First-principles data

At the MACE-MPA-0 (machine-learned potential) level, monoclinic In2Ga2PAs2Sb in Pm shows a ΔE_f of -0.22 eV/atom. When LaC2 (I4/mmm) is measured, the formation enthalpy is -17 kcal/mol (298 K). At the r2SCAN+D3(BJ) level, tetragonal LaC2 (remark: doubtful: it includes the strain energy of another functional's geometry) shows a ΔE_f of -0.40 eV/atom. According to PBE+D4, cubic K3GaCl6 in Fm-3m (remark: doubtful: it includes the strain energy of another functional's geometry) has a ΔE_f of -1.67 eV/atom. At the PET-OMat-S (machine-learned potential) level, trigonal InAl2P3 in P3m1 shows a ΔE_f of -0.47 eV/atom. According to TPSS, monoclinic Ca2Mn3O8 in C2/m (remark: doubtful: it includes the strain energy of another functional's geometry) has a ΔE_f of -2.27 eV/atom. According to PET-OMat-S (machine-learned potential), monoclinic MgZn3S3Se in Pm has a ΔE_f of -0.93 eV/atom. At the PET-OMat-S+D3(BJ) (machine-learned potential) level, monoclinic Bi4SSe5 in Pm shows a ΔE_f of -0.40 eV/atom. At the DFT-PBE level, orthorhombic WMoC2 in Imm2 shows a ΔE_f of -0.21 eV/atom. According to PET-MAD-S 1.6 (machine-learned potential), CuPt-ordered GaAlAs2 in R3m has a ΔE_f of -0.53 eV/atom. According to DFT-PBEsol, monoclinic In4Ga2P3SbAs2 in Cm has a ΔE_f of -0.19 eV/atom. At the DFT (LDA) level, MgSn2PbO4 in I4mm shows a ΔE_f of -1.73 eV/atom. According to PBE+D3(BJ), monoclinic WMoS4 in Cm has a ΔE_f of -0.98 eV/atom. In the lab, PdS2 (Pbca) shows a formation enthalpy of -81.2 kJ/mol (298 K). At the DFT (r2SCAN) level, orthorhombic PdS2 (remark: doubtful: it includes the strain energy of another functional's geometry) shows a ΔE_f of -0.36 eV/atom. At the r2SCAN+rVV10 level, an atomically thin sheet of monoclinic Sb4SeTe5 in C2/m (1L) (remark: doubtful: it includes the strain energy of another functional's geometry) shows a ΔE_f of -0.10 eV/atom. At the DFT-PBEsol level, monoclinic In2GaAs3 in Cc shows a ΔE_f of -0.23 eV/atom. At the DFT-PBE level, rhombohedral CuInSSe in R3m shows a ΔE_f of -0.42 eV/atom. In experiments on PbS (Fm-3m), the formation enthalpy is -100.4 kJ/mol (298 K). At the vdW-DF-C09 level, galena (PbS) in Fm-3m (remark: doubtful: it includes the strain energy of another functional's geometry) shows a ΔE_f of -0.74 eV/atom. Experiment gives Sb2O4 (phase not stated) a formation enthalpy of -907.5 kJ/mol (298 K). According to LAK, β-SbO2 in C2/c (remark: doubtful: it includes the strain energy of another functional's geometry) has a ΔE_f of -1.67 eV/atom. At the rev-vdW-DF2 level, orthorhombic WMo3S8 in Pmm2 shows a ΔE_f of -1.02 eV/atom. According to PET-MAD-S 1.6 (machine-learned potential), cubic Sn3PbF8 in Pm-3m has a ΔE_f of -2.38 eV/atom. At the LAK level, rhombohedral B2NP in R3m (remark: doubtful: it includes the strain energy of another functional's geometry) shows a ΔE_f of -0.29 eV/atom. At the PET-OMat-S (machine-learned potential) level, Si3C2Ge in C2221 shows a ΔE_f of 0.16 eV/atom. At the DFT-PBEsol level, an atomically thin sheet of GeTiO3 shows a ΔE_f of -2.35 eV/atom. Experiment gives SiRu (phase not stated) a formation enthalpy of -67 kJ/mol (298 K). According to DFT-PBEsol, B2 SiRu has a ΔE_f of -0.72 eV/atom. At the DFT (LDA) level, monoclinic ZrSnS4 in C2/m (remark: doubtful: it includes the strain energy of another functional's geometry) shows a ΔE_f of -1.02 eV/atom. At the DFT-PBEsol level, L10 NiFe in P4/mmm shows a ΔE_f of -0.05 eV/atom. According to MACE-MPA-0 (machine-learned potential), orthorhombic Na2La2Sb2O in Imm2 has a ΔE_f of -1.46 eV/atom. At the DFT-PBEsol level, tetragonal PbFBr in P4/nmm shows a ΔE_f of -1.72 eV/atom. According to DFT-PBE, rhombohedral TiVO3 in R3c has a ΔE_f of -2.59 eV/atom. According to DFT-PBEsol, rhombohedral HfHgO3 in R32 has a ΔE_f of -2.21 eV/atom. At the PBE+D3(BJ) level, trigonal MgZnAsCl in P3m1 shows a ΔE_f of -0.69 eV/atom. At the DFT-PBEsol level, LaGaO3 in Imma shows a ΔE_f of -2.77 eV/atom.